## otherwise H-terminated Si(110), band of the Si-H stretch of SiH2 bonded to C and Si (2 modes per cell) at the reacting site after the step SiH3CH3(g) → SiH2CH3* + H* (at two bonded surface atoms (bare Si and bare Si)), 1.3 nm² surface cell
r2SCAN+rVV10 results
remark: the product may have lower forms
harmonic vibrational frequency of the band's lowest mode: 2188 cm⁻¹
ν̃_harm of the band's highest-wavenumber component: 2217 cm⁻¹

## Ru_2/α-cristobalite SiO2(101) with 4.9 single Si–OH groups per nm², putative global minimum, unreacted with the surface
rev-vdW-DF2 results
remark: the same calculation in r2SCAN+rVV10 missed its lab check; rests on an intact structure that is metastable against reacting with the surface
energy per metal atom referenced to the bulk phase of the metal: 4.71 eV
per-atom atomisation energy of the adsorbed cluster into gas-phase atoms, leaving the clean slab: 2.45 eV

## a-InGaZnO (In:Ga:Zn = 4:2:3), O atom (bonded to 2 In, 1 Ga and 1 Zn; 4.00 Å from the defect) at an O vacancy holding two H (charge +2; as one H on metal and a hydroxyl; the missing O was bonded to 3 In; nearest metals In at 2.1 Å, In at 2.5 Å, Zn at 2.8 Å, In at 2.9 Å and Zn at 3.4 Å)
HSE06 on r2SCAN geometries results
remark: such values missed their lab check; a learned potential made the glass
C_Q(¹⁷O): -2.82 MHz

## In2O3 in the amorphous state, O atom (bonded to 4 In; 2.83 Å from the defect) (the higher in shift of 2 such) at an O vacancy holding one H (charge +1; as H on metal; the missing O was bonded to 4 In; nearest metals In at 1.9 Å, In at 2.2 Å, In at 2.3 Å, In at 2.5 Å and In at 3.7 Å)
r²SCAN results
remark: not checked against measurements; a learned potential made the glass; without the cell's charged background, about 0.2 eV higher per unit of positive charge; with the core hole its sign may differ
O 1s BE shift (initial state only) vs. mean O BE of the defect-free film: 0.30 eV
initial-state oxygen 1s core-electron binding energy minus that of the same atom without the defect: 0.09 eV

## one adsorbed Cu atom on a (111)-oriented Ir substrate compressed by 1.5% along both in-plane directions
r2SCAN+rVV10 results
adatom–Ir bond length (shortest) at the lowest-barrier diffusion transition state: 2.42 angstrom
adatom height at the transition state of the easiest hop, relative to the clean surface's outermost atom: 2.00 angstrom
Bader charge at the transition state for the most favourable hop: 0.31 e
magnitude of the adatom's Hirshfeld spin moment at the transition state of the lowest-barrier hop: 0.00 Bohr magnetons

## clean TiN (100) facet, reaction EtOH → C2H5O* + H* (by C-H scission, on the surface's metal atoms; EtOH = ethanol), surface cell area 1.16 nm²
RPBE//r2SCAN+rVV10 results
remark: r2SCAN+rVV10 missed its lab check on barriers
activation barrier from the adsorbed state: 2.06 eV
apparent barrier (transition state vs. separated reactants): 2.00 eV

## adsorbed HCN on Al-terminated RuAl(100)
rev-vdW-DF2 results
r(C–N) within the adsorbate: 1.37 angstrom

## clean α-Al2O3(0001) surface, C atom (in C8H24N4Ta; bonded to 3 H and N; one of 8 alike) of reacted Ta(NMe2)5 (split into C8H24N4Ta (on Al and O) and C2H6N (on Al)), surface coverage 0.73 nm⁻²
HSE06 ΔSCF on r2SCAN+rVV10 geometries results
remark: not checked against measurements; other products may be lower
core-level C 1s binding-energy shift (relative to C bonded to 3 H and N in gaseous Ta(NMe2)5): 0.36 eV

## gaseous Sn(NMe2)⁻, triplet, anion of: (dimethylamido)tin
ωB97X-D3(BJ) results
zero point energy (ZPE): 2.176 eV

## gaseous Rh(EtCp)(CO)
PW6B95-D3(BJ)//ωB97X-D3(BJ) results
singlet–triplet splitting E(T) − E(S): 6.6 kJ/mol

## AlCl3(ads) → AlCl2(ads) + Cl(ads) on the Mo(111) surface
RPBE//rev-vdW-DF2 results
remark: it probably has a faster way to split
E_TS − E_IS, with the adsorbed reactant as initial state: 0.38 eV
energy of the activated complex relative to the reactant in the gas phase: -2.48 eV

## c-AsB, substitutional Fe on the B site (FeB), uncharged, spin moment 1 μ_B per defect, 1e20 defects per cm³, 300 K, single-mode relaxation time approximation
PBEsol (partly with r2SCAN force constants) + T-matrix and Boltzmann transport results
remark: the same calculation in r2SCAN missed its lab check; leaves out scattering by the defect's spin or reorientation; rough, as its spin state depends on the k-points
phonon frequency at 50% cumulative lattice thermal conductivity: 5.2 THz
MFP at the 50% point of the phonon thermal conductivity accumulation function: 79 nm

## NTa (P-6m2), freestanding nanowire (growth direction [2-1-10], diameter 0.61 nm), Ta4N4 per period, 8 atoms in total
PBEsol on rescaled r2SCAN geometries results
remark: this method missed its lab check on elements' work functions
electron work function: 4.32 eV

## ordered Hf0.5Zr0.5O2 (Pc), native O interstitial (O_i), ordered alloy, ground-state structure in each charge state
HSE results
remark: not checked against measurements
minimum principal component of the elastic dipole tensor, charge state -2, Fermi level at the valence band maximum (positive for expansion): 1.7 eV
elastic dipole tensor, middle principal component, q = -2, E_F at VBM, positive if the defect expands the lattice: 8.0 eV
largest principal value of the elastic dipole tensor in charge state -2 with the Fermi level at the VBM (positive for lattice expansion): 19.2 eV

## H at an interstitial site in amorphous InGaZnO4 formed by cooling at 270 K/ps, total charge 0, r(Zn–H) = 1.70 Å, r(H···O) = 2.33 Å to the nearest O
r²SCAN results
remark: a learned potential made the glass
Bader atomic charge of H: -0.16 e

## aqueous-phase silicon–germanium bond oxidation of Si(GeH3)(OH)2-GeH3 (a model cluster for SiGe) with H2O2 as the oxidant and F⁻ present, stepwise oxidation by 1 molar preassociated etchant with 3 added explicit waters
ωB97M-V/SMD//B3LYP-D4 results
remark: this method missed its lab check
G_rel of the reactant complex (RC) at 25 °C, with the infinitely separated reactants set to zero: 7.1 kJ/mol
ΔG_TS1 relative to the sum of the isolated reactants (Si–F bond making, T = 25 °C): 28.5 kJ/mol
ΔG of the first intermediate (adduct) vs. separated reactants at 25 °C: 17.1 kJ/mol
ΔG of the second intermediate vs. separated reactants (bond broken, new group bound to the center, 25 °C): -1.7 kJ/mol
Gibbs energy of the third transition state relative to the separated reactants (Ge-O forms, O-O breaks and 2 H transfers, 25 °C): 49.2 kJ/mol
ΔG(separated reactants → product complex) at 25 °C: -456.4 kJ/mol